When Mg2CrB6 (space group P6/mmm, #191) is calculated with PET-OMat-S (machine-learned potential), the shear modulus (Hill average) is 136.9 GPa, the Young's modulus (Hill average) is 325.3 GPa, the elastic constant C11 is 466.2 GPa, the elastic constant C12 is 82.49 GPa, the elastic constant C13 is 49.22 GPa and the elastic constant C33 is 306.1 GPa.
We ran PET-MAD-S 1.6 (machine-learned potential) on LiBeBi (space group P6_3/mmc, #194) and found that its shear modulus (Hill average) is 21.21 GPa, its Young's modulus (Hill average) is 53.56 GPa, its elastic constant C11 is 131.2 GPa, its elastic constant C12 is 38.05 GPa, its elastic constant C13 is 7.53 GPa and its elastic constant C33 is 39.17 GPa.
We ran DFT (PBEsol) on Al8As7Sb (space group Pmm2, #25) and found that its shear modulus (Hill average) is 37.69 GPa, its Young's modulus (Hill average) is 95.73 GPa, its Poisson's ratio (Hill average) is 0.270, its Vickers hardness (empirical estimate) is 5.691 GPa and its longitudinal speed of sound in a polycrystal is 5.624 km/s.
When ScSb3Se4Te2 (space group R3m) is calculated with PET-OMat-S+D3(BJ) (machine-learned potential), the shear modulus (Hill average) is 19.95 GPa, the Young's modulus (Hill average) is 50.64 GPa and the Poisson's ratio (Hill average) is 0.269.
We ran MACE-MPA-0 (machine-learned potential) on Li2SbNbO6 (space group R-3, #148) and found that its shear modulus (Hill average) is 91.58 GPa, its Young's modulus (Hill average) is 223.2 GPa, its elastic constant C11 is 252.5 GPa, its elastic constant C12 is 55.32 GPa, its elastic constant C13 is 84.92 GPa and its elastic constant C33 is 233.6 GPa.
We ran DFT-LDA on KBiS2 (space group R-3m) and found that its shear modulus (Hill average) is 27.31 GPa, its Young's modulus (Hill average) is 69.16 GPa, its elastic constant C11 is 90.05 GPa, its elastic constant C12 is 26.82 GPa and its elastic constant C13 is 34.38 GPa.
When Ba4Zr3SnO12 (space group P4/mmm, #123) is calculated with rigid-ion Morse (force field), the shear modulus (Hill average) is 101.8 GPa, the Young's modulus (Hill average) is 255.4 GPa, the elastic constant C11 is 351.0 GPa, the elastic constant C12 is 85.57 GPa, the elastic constant C13 is 86.69 GPa and the elastic constant C33 is 343.4 GPa.
When ZrTaSi4 (space group F222, #22) is calculated with PET-OMat-S (machine-learned potential), the shear modulus (Hill average) is 109.1 GPa and the Young's modulus (Hill average) is 263.3 GPa.
When GaAs (space group P6_3/mmc, #194) is calculated with PET-MAD-S 1.6 (machine-learned potential), the shear modulus (Hill average) is 14.07 GPa, the Young's modulus (Hill average) is 39.98 GPa, the energy relative to the zinc blende structure is 450.1 meV/atom, the Poisson's ratio (Hill average) is 0.421, the longitudinal speed of sound in a polycrystal is 4.052 km/s and the transverse speed of sound in a polycrystal is 1.499 km/s. In the lab, GaAs (F-43m) shows a Young's modulus of 117 GPa, a Poisson's ratio of 0.23, a longitudinal speed of sound of 5.24 km/s and a transverse speed of sound of 3.35 km/s (300 K). In the lab, GaAs (zincblende, F-43m) shows a shear modulus of 48.8 GPa (isotropic polycrystal average).
We ran MACE-MPA-0 (machine-learned potential) on Fe2CoPt (space group Cmmm, #65) and found that its shear modulus (Hill average) is 81.95 GPa, its Young's modulus (Hill average) is 217.3 GPa, its Poisson's ratio (Hill average) is 0.326, its longitudinal speed of sound in a polycrystal is 5.211 km/s, its transverse speed of sound in a polycrystal is 2.647 km/s and its elastic Debye temperature is 375.8 K.
We ran PET-OMAD-S+D3(BJ) (machine-learned potential) on In5P3As2 (space group Imm2) and found that its shear modulus (Hill average) is 28.66 GPa, its Young's modulus (Hill average) is 74.94 GPa, its Poisson's ratio (Hill average) is 0.308, its Vickers hardness (empirical estimate) is 4.327 GPa, its longitudinal speed of sound in a polycrystal is 4.421 km/s and its transverse speed of sound in a polycrystal is 2.331 km/s.
When In2GaAlSe6 (space group P-6m2, #187) is calculated with MACE-MPA-0 (machine-learned potential), the shear modulus (Hill average) is 13.57 GPa, the Young's modulus (Hill average) is 37.76 GPa, the elastic constant C11 is 77.78 GPa, the elastic constant C12 is 68.36 GPa, the elastic constant C13 is 32.43 GPa and the elastic constant C33 is 97.71 GPa.
When Hg5S4Te (space group I-4m2) is calculated with PET-OMat-S (machine-learned potential), the shear modulus (Hill average) is 12.50 GPa, the Young's modulus (Hill average) is 34.33 GPa, the elastic constant C11 is 70.85 GPa, the elastic constant C12 is 24.44 GPa, the elastic constant C13 is 40.03 GPa and the elastic constant C33 is 54.92 GPa.
When LaIn2N3 (space group P-3m1, #164) is calculated with r2SCAN+rVV10+SOC, the shear modulus (Hill average) is 68.30 GPa, the Young's modulus (Hill average) is 179.2 GPa, the elastic constant C11 is 258.1 GPa, the elastic constant C12 is 115.3 GPa and the elastic constant C13 is 99.37 GPa.
We ran PET-OMAD-S (machine-learned potential) on TaNbN2 (space group P3m1, #156) and found that its shear modulus (Hill average) is 42.78 GPa, its Young's modulus (Hill average) is 121.4 GPa, its elastic constant C11 is 264.9 GPa, its elastic constant C12 is 209.2 GPa, its elastic constant C13 is 230.2 GPa and its elastic constant C33 is 509.6 GPa.
When YGaSi (space group P-62m, #189) is calculated with SevenNet-l3i5 (machine-learned potential), the shear modulus (Hill average) is 9.42 GPa, the Young's modulus (Hill average) is 27.03 GPa, the elastic constant C11 is 73.65 GPa, the elastic constant C12 is 72.07 GPa, the elastic constant C13 is 55.86 GPa and the elastic constant C33 is 120.9 GPa.
When Ge6Sn2Se7Te (space group Pm) is calculated with PET-OMAD-S (machine-learned potential), the shear modulus (Hill average) is 23.69 GPa, the Young's modulus (Hill average) is 59.93 GPa, the Poisson's ratio (Hill average) is 0.265, the longitudinal speed of sound in a polycrystal is 3.532 km/s, the transverse speed of sound in a polycrystal is 1.998 km/s and the elastic Debye temperature is 230.4 K.
When Ba2GaSbO6 (space group P4/mmm, #123) is calculated with PET-OMAD-S (machine-learned potential), the shear modulus (Hill average) is 90.42 GPa, the Young's modulus (Hill average) is 222.0 GPa, the Poisson's ratio (Hill average) is 0.228, the longitudinal speed of sound in a polycrystal is 6.034 km/s, the transverse speed of sound in a polycrystal is 3.584 km/s and the elastic Debye temperature is 499.2 K.
When Ba2RuNbO6 (space group P4/mmm, #123) is calculated with MACE-MPA-0 (machine-learned potential), the shear modulus (Hill average) is 70.66 GPa, the Young's modulus (Hill average) is 184.0 GPa, the elastic constant C11 is 256.2 GPa, the elastic constant C12 is 105.0 GPa, the elastic constant C13 is 113.8 GPa and the elastic constant C33 is 219.7 GPa.
When 4H-Ge (P63/mmc starting geometry) is calculated with DFT (PBE) (remark: doubtful), the shear modulus (Hill average) is 40.20 GPa, the Young's modulus (Hill average) is 98.27 GPa, the elastic constant C11 is 114.3 GPa, the elastic constant C12 is 25.16 GPa, the elastic constant C13 is 31.84 GPa and the elastic constant C33 is 125.7 GPa. Experiment gives Ge (Fd-3m) a shear modulus of 54.5 GPa (isotropic aggregate from single-crystal data) and a Young's modulus of 133 GPa (single crystal, 298 K, whisker, along its axis).
When Sb2GaP3 (space group Imm2, #44) is calculated with DFT (PBEsol), the shear modulus (Hill average) is 27.12 GPa, the Young's modulus (Hill average) is 62.75 GPa, the Poisson's ratio (Hill average) is 0.157, the longitudinal speed of sound in a polycrystal is 3.548 km/s, the transverse speed of sound in a polycrystal is 2.263 km/s and the elastic Debye temperature is 267.4 K.
We ran PET-OMat-S (machine-learned potential) on B4N3P (space group Cm, #8) and found that its shear modulus (Hill average) is 237.9 GPa, its Young's modulus (Hill average) is 552.6 GPa, its Poisson's ratio (Hill average) is 0.161, its Vickers hardness (empirical estimate) is 35.93 GPa, its longitudinal speed of sound in a polycrystal is 13.41 km/s and its transverse speed of sound in a polycrystal is 8.522 km/s.
We ran DFT-LDA on B1 CsI and found that its shear modulus (Hill average) is 5.56 GPa, its Young's modulus (Hill average) is 14.70 GPa, its elastic constant C11 is 35.35 GPa, its elastic constant C12 is 3.00 GPa and its elastic constant C44 is 2.18 GPa. In experiments on CsI (CsCl type, Pm-3m), the shear modulus is 7.3 GPa. In experiments on CsI (cubic, Pm-3m), the Young's modulus is 18 GPa (293 K, polycrystal average from single-crystal data).
We ran SevenNet-l3i5 (machine-learned potential) on Pb2GeSiO8 (space group I-4, #82) and found that its shear modulus (Hill average) is 26.58 GPa, its Young's modulus (Hill average) is 73.65 GPa, its elastic constant C11 is 214.1 GPa, its elastic constant C12 is 138.3 GPa, its elastic constant C13 is 77.06 GPa and its elastic constant C33 is 93.41 GPa.